DFT results

Crystal & Symmetry & Case & Functional & Remark & Result \\
\hline
Cu3Sr & R-3m, #166 & - & DFT-PBEsol & - & softest optical mode frequency at q = 0 (negative if unstable) 67.81 cm^-1; phonon-induced electrical resistivity parallel to the basal plane at 300 K 7.340 μΩ cm; phonon-limited electrical resistivity ρ_c at 300 K 38.10 μΩ cm; electron-phonon coupling parameter 0.275; average distance an electron travels between collisions at 300 K 14.10 nm \\
Mg3CuAl3Si2 & P-62m & - & TM & - & volume per atom 16.5 A^3/atom \\
MgZn3CdTe5 & P1 & - & DFT-r2SCAN & - & m_e* 0.13 mₑ \\
Sc2AlGaN4 & R3m & - & DFT-PBEsol & - & directionally averaged hole effective mass (harmonic mean) 0.660 mₑ; VRH shear modulus G 142.9 GPa; Young's modulus E in the Hill approximation 353.8 GPa; elastic tensor component C11 449.7 GPa; elastic tensor component C12 129.3 GPa \\
RhYC2 & Amm2, #38 & -1% uniaxial strain along [010] & DFT-HSE06 & - & softest optical mode frequency at q = 0 (negative if unstable) 148.9 cm^-1 \\
Mg4TaVAs6 & Cm & - & WC & doubtful: it includes the strain energy of another functional's geometry & ΔE_f -0.19 eV atom⁻¹ \\
AlMn & Pm-3m, #221 & +2% biaxial strain in the (111) plane, other dimensions held & DFT (LDA) & - & softest optical mode frequency at q = 0 (negative if unstable) 321.5 cm^-1 \\
InPdO2 & R-3m, #166 & - & SevenNet-0 (machine-learned potential) & - & bulk modulus K 128 GPa \\
ZrGeO4 & I41/amd, #141 & +1% biaxial strain in the (001) plane & rigid-ion Morse (force field) & - & strain energy 3.606 meV per atom; average in-plane stress (tensile positive) 4.817 GPa \\
LaCuZnAl2 & I-4m2 & - & PET-MAD-S 1.6 (machine-learned potential) & - & VRH shear modulus G 22.74 GPa; Young's modulus E in the Hill approximation 62.58 GPa; elastic tensor component C11 149.2 GPa; elastic tensor component C12 29.32 GPa; elastic tensor component C13 70.37 GPa; elastic tensor component C33 119.7 GPa \\
LiCl2 & P-1, #2 & - & DFT-PBEsol & - & calculated bandgap energy 2.58 eV \\
InAgTi2 & P4/mmm, #123 & - & SevenNet-l3i5 (machine-learned potential) & - & volume per atom 18.3 A^3/atom \\
I3F & Cmc21, #36 & - & PET-MAD-S 1.6+D3(BJ) (machine-learned potential) & - & volume per atom 36.2 A^3/atom \\
In2SbTe & P4/mmm & - & PET-OMAD-S (machine-learned potential) & - & ΔE_f -0.16 eV atom⁻¹ \\
Cd3ZnSSe2Te & Cm, #8 & +2% uniaxial strain along [010] & DFT-HSE06 & - & softest optical mode frequency at q = 0 (negative if unstable) 36.34 cm^-1 \\
CdIr7 & Fm-3m, #225 & on the lattice of Ir7In & DFT-r2SCAN & - & calculated bandgap energy 0.00 eV \\